Simulation summary

When DyIrCuGe2 (dysprosium iridium copper germanide) (space group P4/nmm) is calculated with DFT (PBE), the compression modulus is 123 GPa.